CCSD(T)//ωB97X-D3(BJ) predicts that the gas-phase dissociative ionization e⁻ + MgCl(NEtMe) → MgCl + NEtMe⁺ (rearranged) + 2 e⁻ (remark: not checked against measurements) has a thermochemical threshold at 0 K of 8.25 eV. B2GP-PLYP-D3(BJ)//ωB97X-D3(BJ) predicts that the gas-phase dissociative electron attachment e⁻ + WOCl4(thf) → WCl4(thf)⁻ + O (thf: tetrahydrofuran) (remark: not checked against measurements) has a thermochemical threshold at 0 K of 4.50 eV. CCSD(T)//ωB97X-D3(BJ) predicts that the gas-phase ion-pair formation e⁻ + Zr(MeCp)(OMe) → Zr(OMe)⁺ + MeCp⁻ + e⁻ (remark: not checked against measurements) has a thermochemical threshold at 0 K of 8.89 eV. ωB97M-V//ωB97X-D3(BJ) gives the gas-phase ion-pair formation e⁻ + V(NtBu)F3 → V(NtBu)F2⁺ + F⁻ + e⁻ (remark: not checked against measurements) a thermochemical threshold at 0 K of 10.34 eV. PBE0-D3(BJ)//ωB97X-D3(BJ) predicts that the gas-phase dissociative ionization e⁻ + Te(NHMe)(NEtMe) → Te(NHMe) + NEtMe⁺ (rearranged) + 2 e⁻ (remark: not checked against measurements) has a thermochemical threshold at 0 K of 6.96 eV. CCSD(T)//ωB97X-D3(BJ) gives the gas-phase electron-impact dissociative ionization e + ZrCl3(NCO) → ZrCl2(NCO)⁺ + Cl + 2e (remark: not checked against measurements) a thermochemical threshold at 0 K of 12.58 eV. B2GP-PLYP-D3(BJ)//ωB97X-D3(BJ) gives the gas-phase dissociative ionization e⁻ + Mo(CO)5(py) → Mo(CO)4(py) + CO⁺ + 2 e⁻ (py: pyridine) (remark: not checked against measurements) a thermochemical threshold at 0 K of 15.66 eV. CCSD(T)//ωB97X-D3(BJ) gives the gas-phase dissociative ionization e⁻ + HfF4(NCMe) → HfF3(NCMe)⁺ + F + 2 e⁻ (NCMe: acetonitrile) (remark: not checked against measurements) a thermochemical threshold at 0 K of 12.47 eV. B2GP-PLYP-D3(BJ)//ωB97X-D3(BJ) predicts that the gas-phase dissociative ionization e⁻ + NbO(OH)(OiPr)2 → NbO(OH)(OiPr)⁺ + OiPr + 2 e⁻ (remark: not checked against measurements) has a thermochemical threshold at 0 K of 11.94 eV. ωB97M-V//ωB97X-D3(BJ) predicts that the gas-phase dissociative electron attachment e⁻ + Fe(CO)4(NCMe) → Fe(CO)3(NCMe)⁻ (rearranged) + CO (NCMe: acetonitrile) (remark: not checked against measurements; the double hybrid and the other functionals disagree) has a thermochemical threshold at 0 K of -0.49 eV. CCSD(T)//ωB97X-D3(BJ) gives the gas-phase dissociative electron attachment e⁻ + VCl3(NMe2) → VCl3 + NMe2⁻ (remark: not checked against measurements; some of this molecule's thresholds have a large triples correction; spin-contaminated) a thermochemical threshold at 0 K of 2.52 eV. ωB97M-V//ωB97X-D3(BJ) predicts that the gas-phase ion-pair formation e⁻ + SiCl3(hfac) → SiCl2(hfac)⁺ + Cl⁻ + e⁻ (hfac: hexafluoroacetylacetonato) (remark: not checked against measurements) has a thermochemical threshold at 0 K of 6.54 eV. PBE0-D3(BJ)//ωB97X-D3(BJ) gives the gas-phase dissociative ionization of the YCl3–pyridine complex to YCl3⁺, free neutral pyridine and 2 electrons (py: pyridine) (remark: not checked against measurements) a thermochemical threshold at 0 K of 12.02 eV. r2SCAN-D4//ωB97X-D3(BJ) predicts that the gas-phase ion-pair formation e⁻ + Ti(NH2)2(NMe2) → Ti(NH2)2⁻ + NMe2⁺ (rearranged) + e⁻ (remark: not checked against measurements) has a thermochemical threshold at 0 K of 9.23 eV. B2GP-PLYP-D3(BJ)//ωB97X-D3(BJ) gives the gas-phase ion-pair formation e⁻ + MnCp(CO)2(N2) → MnCp(CO)(N2)⁻ + CO⁺ + e⁻ (remark: not checked against measurements; the double hybrid and the other functionals disagree) a thermochemical threshold at 0 K of 16.62 eV. CCSD(T)//ωB97X-D3(BJ) gives the gas-phase dissociative ionization e⁻ + SiBr(NMe2)2 → Si(NMe2)2 + Br⁺ + 2 e⁻ (remark: not checked against measurements) a thermochemical threshold at 0 K of 13.82 eV. PBE0-D3(BJ)//ωB97X-D3(BJ) predicts that the gas-phase dissociative ionization e⁻ + V(NtBu)H3 → VH3 + NtBu⁺ (rearranged) + 2 e⁻ (remark: not checked against measurements; the double hybrid and the other functionals disagree) has a thermochemical threshold at 0 K of 9.88 eV. B2GP-PLYP-D3(BJ)//ωB97X-D3(BJ) predicts that the gas-phase dissociative ionization e⁻ + ScH(tBu)2 → Sc(tBu)2 + H⁺ + 2 e⁻ (remark: not checked against measurements) has a thermochemical threshold at 0 K of 16.77 eV. CCSD(T)//ωB97X-D3(BJ) gives the gas-phase dissociative ionization e⁻ + Ta(NtBu)Cl → TaCl⁺ + NtBu + 2 e⁻ (remark: not checked against measurements) a thermochemical threshold at 0 K of 13.60 eV. CCSD(T)//ωB97X-D3(BJ) gives the gas-phase dissociative ionization e⁻ + SbCl2(NHtBu) → SbCl2 + NHtBu⁺ (rearranged) + 2 e⁻ (remark: not checked against measurements) a thermochemical threshold at 0 K of 7.80 eV. ωB97M-V//ωB97X-D3(BJ) predicts that the gas-phase ion-pair formation e⁻ + ZrCl3(hfac) → ZrCl3⁺ + hfac⁻ + e⁻ (hfac: hexafluoroacetylacetonato) (remark: not checked against measurements) has a thermochemical threshold at 0 K of 8.94 eV. B2GP-PLYP-D3(BJ)//ωB97X-D3(BJ) predicts that the gas-phase dissociative electron attachment e⁻ + Co(EtCp)F → Co(EtCp)⁻ + F (remark: not checked against measurements) has a thermochemical threshold at 0 K of 4.31 eV. B2GP-PLYP-D3(BJ)//ωB97X-D3(BJ) predicts that the gas-phase ion-pair formation e⁻ + GeMe3(NiPr2) → GeMe2(NiPr2)⁺ + CH3⁻ + e⁻ (remark: not checked against measurements) has a thermochemical threshold at 0 K of 8.66 eV. CCSD(T)//ωB97X-D3(BJ) predicts that the gas-phase dissociative electron attachment e⁻ + Ta(NtBu)Br → TaBr + NtBu⁻ (remark: not checked against measurements; includes a large, rough spin-orbit shift; a ground state's spin is unsure) has a thermochemical threshold at 0 K of 5.80 eV.